| formula | system | functional | remark | result |
|---|---|---|---|---|
| gaseous IF2 | name: iodine difluoride | binary-encounter-Bethe (BEB) theory on G0W0 levels//ωB97X-D3(BJ) | not checked against measurements | electron-impact ionization rate constant (Maxwellian EEDF, Te = 2 eV) 8.2e-17 m³/s; electron-impact ionization rate constant (Maxwellian EEDF, Te = 3 eV) 8.4e-16 m³/s; electron-impact ionization rate constant (Maxwellian EEDF, Te = 5 eV) 6.6e-15 m³/s; electron-impact ionization rate constant (Maxwellian EEDF, Te = 10 eV) 3.9e-14 m³/s |
| (101)-oriented alpha-cristobalite SiO₂ with a silanol number of 4.9 OH/nm2 (all single silanols) | reaction O-SiH3* + glycol → O-SiH2(OCH2CH2OH)* + H2 (co-reactant's ligand exchange; following O-H* + SiH3(NiPr2) → O-SiH3* + HNiPr2; the grafted Si is bonded to one O of the surface), 1.63 nm² cell | HSE06-D3(BJ)//r²SCAN+rVV10 with a ωB97M-V cluster correction | not checked against measurements | binding energy of the reactant to the surface (negative if bound) -0.99 eV; ΔE from infinitely separated reactants to infinitely separated products -1.46 eV; ΔE (separated reactants → adsorbed products, before desorption) -1.51 eV; energy cost of releasing the product molecule from the surface into the gas phase 0.05 eV |